| Formula | Symmetry | Theory | Remark | Bulk modulus B0 [GPa] |
|---|---|---|---|---|
| V5Cr | Cmmm | HSE | doubtful: it relaxed to a cell whose proportions differ from the given one's by over 8% | 217 |
| Hf2VW | Fm-3m | GGA-PBEsol | - | 151 |
| LiRhSe2 | R3m | PET-MAD-S 1.6+D3(BJ) (machine-learned potential) | - | 63 |
| Cs2BiOF5 | I4mm | SevenNet-l3i5 (machine-learned potential) | - | 11 |